{"formula": "Ca6NaO8", "sg": "P4/nmm", "xc": "r2SCAN+U", "average surface energy of the equilibrium crystal shape [J/m²]": 0.37, "percentage area of the main crystallographic form in the equilibrium habit [%]": 61, "flatness of the Wulff polyhedron": 3.17, "elongation of the crystal's equilibrium form": 1, "ECS sphericity": 0.69, "ΔEf (5 nm particle) [eV/atom]": -2.745}